According to PBEsol, AlRh (P3m1) has a DOS near EF (about ±0.2 eV) of 0.704 states/eV per atom, a direction-averaged ωp of 5.942 eV, an in-plane Drude plasma frequency of 6.793 eV, an ωp ∥ c of 3.692 eV, a directionally averaged resistivity–mean free path product of 7.756 10⁻¹⁶ Ω m² and a basal-plane ρλ of 5.913 10⁻¹⁶ Ω m².

At the PBEsol level, Ag (metallic silver) (shear strain of +4.5% between the [001] and [110] directions) shows a DOS near EF (about ±0.2 eV) of 0.261 states/eV per atom, a Fermi-surface average of vF of 14.13 10⁵ m/s, a direction-averaged ωp of 9.191 eV, a directionally averaged resistivity–mean free path product of 8.376 10⁻¹⁶ Ω m² and a τ of 1.856 GPa. In the lab, unstrained Ag (Fm-3m) shows a plasma energy of 9 eV.

At the PBEsol level, NbVSi (P3m1) shows a DOS near EF (about ±0.2 eV) of 0.646 states/eV per atom, a Fermi-surface average of vF of 4.208 10⁵ m/s, an elastic constant C11 of 180.8 GPa, an elastic constant C12 of 130.2 GPa, an elastic constant C13 of 153.0 GPa and an elastic constant C33 of 232.4 GPa.

At the LDA level, Ge (germanium) (at p = 0.5 GPa) (remark: doubtful) shows a DOS near EF (about ±0.2 eV) of 0.021 states/eV per atom.

At the LDA level, AlB2-type ZrB2 (P6/mmm) shows a DOS near EF (about ±0.2 eV) of 0.101 states/eV per atom.

According to PBEsol, body-centered cubic elemental barium (at p = 3 GPa) has a DOS near EF (about ±0.2 eV) of 1.293 states/eV per atom, a Fermi-surface average of vF of 4.241 10⁵ m/s, a polycrystalline shear modulus in the Voigt-Reuss-Hill approximation of 8.01 GPa, a Hill-averaged Young's modulus of 20.61 GPa, an elastic constant C11 of 20.31 GPa and an elastic constant C12 of 13.90 GPa. Measurements on Ba (Im-3m) at ambient pressure find a shear modulus of 5 GPa, a C11 of 12.6 GPa (single crystal) and a C12 of 8 GPa (single crystal). Measurements on Ba (bcc (A2), Im-3m) at ambient pressure find a Young's modulus of 12.85 GPa (298 K).

According to r2SCAN, TiTaWAl5 (P4/mmm) has a DOS near EF (about ±0.2 eV) of 0.457 states/eV per atom.

According to vdW-DF-cx, CsCl-type cobalt monoaluminide (at p = 10 GPa) has a DOS near EF (about ±0.2 eV) of 0.384 states/eV per atom, a Fermi-surface average of vF of 3.391 10⁵ m/s, a direction-averaged ωp of 4.146 eV and a directionally averaged resistivity–mean free path product of 16.65 10⁻¹⁶ Ω m².